Computed values

hybrid DFT (HSE06) run on zinc-blende indium phosphide, H diffusing interstitially, charge state +1 finished: activation energy for 3D migration = 1.02 eV
DFT (r2SCAN) run on C54 titanium disilicide (Fddd), vacancy-mediated Ni diffusion on the Ti sublattice finished: migration energy barrier along the [1 1 0] direction = 3.85 eV, energy of the highest-lying transition state in which the impurity atom moves = 3.62 eV, upper bound on the migration barrier in the (0 0 1) plane = 4.05 eV, upper bound for the barrier height of long-range 3-D migration = 4.10 eV
RPA+ on r2SCAN's orbitals run on wurtzite zinc oxide, H diffusing interstitially, charge state +1 (remark: this method missed its lab check) finished: activation energy for 3D migration = 0.74 eV
DFT (r2SCAN) run on α-quartz germanium dioxide (P3121), Hf diffusing interstitially, charge state +4 finished: migration energy barrier along the [0 0 1] direction = 1.11 eV, upper bound for the barrier height of long-range 3-D migration = 1.65 eV
DFT (r2SCAN) run on ZnTe (F-43m), As migration by the interstitial mechanism, zinc-blende, charge -1 finished: migration barrier for 3D diffusion = 0.39 eV
hybrid DFT (HSE06) run on SnO2, Na migration by the interstitial mechanism, rutile, charge +1 (remark: this method missed its lab check) finished: diffusion barrier along [0 0 1] = 0.24 eV
RPA+ on r2SCAN's orbitals run on MgO, Na migration by the interstitial mechanism, rock-salt, charge +1 (remark: this method missed its lab check) finished: activation energy for 3D migration = 0.33 eV
r2SCAN on a learned potential's paths run on tantalum diarsenide (TaAs2) (C2/m), As diffusion via vacancies, path: the easiest finished: Em = 0.84 eV
DFT (r2SCAN) run on BAs (F-43m), S migration by the vacancy mechanism, zinc-blende, on As's site, paired with a vacancy of As, charge 0 (remark: In r2SCAN the search met a form with two or more host atoms on other elements' sites, 4.0 eV under the path's top; The program warned of excitonic_instability at the lowest form or on the highest hop, so an electronic state may not be the lowest; At the highest saddle the closed shell isn't the lowest electronic state) finished: migration barrier for 3D diffusion = 6.45 eV
DFT (r2SCAN) run on hexagonal lanthanum oxide, Mg diffusing interstitially, charge state +2 (remark: The lowest form's or the saddle's largest moves, in the smaller cell and then in HSE06, add up to over 0.8 Å, so HSE06's value is less sure; this method missed its lab check) finished: migration energy within the (0 0 1) plane = 0.71 eV
DFT (r2SCAN) run on rock-salt tantalum carbide (Fm-3m), vacancy-mediated Pt diffusion on the Ta sublattice (remark: The search reached its limit of time before it had tried every likely hop, so a lower path is likelier than usual; The lowest form has the vacancy as far from the guest as the definition allows, so they may repel, and be kept together only by the definition) finished: migration barrier for 3D diffusion = 4.07 eV
DFT (r2SCAN) run on zinc-blende gallium antimonide, Zn diffusing interstitially, charge state 0 (remark: At the lowest form or the saddle a carrier is only weakly bound, and spreads over much of the supercell) finished: activation energy for 3D migration = 1.33 eV
CCSD(T) embedded in RPA+ run on diamond-cubic carbon, Ag diffusing interstitially, charge state +1 (remark: r2SCAN's value in the smaller cell, where this and the later corrections are taken, differs from the larger cell's by 0.36 eV; HSE06's own value at that k-point differs by 0.35 eV from that with the cell's usual sampling, so the defect's levels disperse or its state differs) finished: activation energy for 3D migration = 3.59 eV
RPA+ on HSE06's orbitals run on wurtzite aluminum nitride, H diffusing interstitially, charge state +1 (remark: this method missed its lab check) finished: migration energy within the (0 0 1) plane = 0.90 eV
DFT (r2SCAN) run on diamond-cubic silicon (Fd-3m), Au diffusing interstitially, charge state +1 finished: migration barrier for 3D diffusion = 0.16 eV
hybrid DFT (HSE06) run on ordered crystalline IGZO (P2/m), Fe diffusing interstitially, charge state +3, unpaired electrons: 5 finished: migration energy barrier along the [0 1 0] direction = 1.16 eV
r2SCAN on a learned potential's paths run on Cu3Al (Pmmn), Cu migration by the vacancy mechanism, path: the easiest finished: Em = 0.93 eV
DFT (r2SCAN) run on zinc-blende ZnS (F-43m), Mo diffusing interstitially, charge state 0 (remark: At the highest saddle the closed shell isn't the lowest electronic state; If the spin changes on the way, to 4 unpaired electrons, the barrier in r2SCAN could be as low as 0.73 eV; If the spin changes on the way, to 4 unpaired electrons, the barrier in HSE06 could be as low as 0.77 eV; If the spin changes on the way, to 2 unpaired electrons, the barrier in r2SCAN in the smaller cell could be as low as 1.20 eV) finished: migration barrier for 3D diffusion = 1.91 eV
hybrid DFT (HSE06) run on 3C-silicon carbide, Ti diffusing interstitially, charge state +4 (remark: this method missed its lab check) finished: activation energy for 3D migration = 3.65 eV
RPA+ on HSE06's orbitals run on bulk 2H-molybdenum disulfide, H diffusing interstitially, charge state -1 (remark: The program warned of gap_may_close; this method missed its lab check) finished: migration energy within the (0 0 1) plane = 0.38 eV
RPA+ on r2SCAN's orbitals run on corundum alumina, H diffusing interstitially, charge state -1 (remark: this method missed its lab check) finished: activation energy for 3D migration = 1.49 eV
CCSD(T) embedded in RPA+ run on hexagonal boron nitride, O diffusing interstitially, charge state 0 (remark: this method missed its lab check) finished: migration energy within the (0 0 1) plane = 0.86 eV
hybrid DFT (HSE06) run on SrTiO3, B migration by the interstitial mechanism, tetragonal, charge +3 (remark: this method missed its lab check) finished: activation energy for 3D migration = 1.88 eV
r2SCAN+rVV10 on a learned potential's paths run on La5CuBi3 (P63/mcm), La migration by the interstitial mechanism, path: the easiest finished: Em = 0.65 eV
CCSD(T) embedded in RPA+ run on zinc-blende aluminum arsenide, Sn diffusing interstitially, charge state 0 (remark: The region's orbitals weren't clearly set apart from the rest in both structures, so the two regions may not be alike) finished: activation energy for 3D migration = 0.76 eV
hybrid DFT (HSE06) run on β-silicon nitride (P63/m), vanadium diffusing interstitially, charge state +2, unpaired electrons: 3 finished: migration energy barrier along the [0 0 1] direction = 0.99 eV
DFT (r2SCAN) run on orthorhombic yttrium fluoride, F diffusion via vacancies, charge state +1 (remark: not checked against measurements) finished: energy barrier of the shortest elementary jump (2.51 Å) = 0.14 eV
RPA+ on r2SCAN's orbitals run on wurtzite gallium nitride, Al diffusing interstitially, charge state +1 (remark: this method missed its lab check) finished: migration energy within the (0 0 1) plane = 1.44 eV
DFT (r2SCAN) run on fluorite-type cobalt disilicide (Fm-3m), vacancy-mediated Ge diffusion on the Co sublattice (remark: In r2SCAN the search met a form with two or more host atoms on other elements' sites, 1.7 eV under the path's top) finished: migration barrier for 3D diffusion = 2.85 eV
hybrid DFT (HSE06) run on orthorhombic disilicon dinitride oxide, H diffusing interstitially, charge state -1 (remark: this method missed its lab check) finished: diffusion barrier along [0 1 0] = 0.92 eV
DFT (r2SCAN) run on fcc nickel (Fm-3m), vacancy-mediated Ti diffusion on the Ni sublattice finished: migration barrier for 3D diffusion = 1.23 eV, energy of the highest-lying transition state in which the impurity atom moves = 0.55 eV, diffusion activation energy Q = 2.64 eV, formation energy ΔEf per vacancy = 1.52 eV, Eb (solute–vacancy, positive = attractive) = 0.11 eV; vs experiment: Ni (Fm-3m): activation energy of diffusion = 2.66 eV (for Ti)
RPA+ on r2SCAN's orbitals run on bixbyite indium oxide, Ga diffusing interstitially, charge state +3 (remark: this method missed its lab check) finished: activation energy for 3D migration = 1.07 eV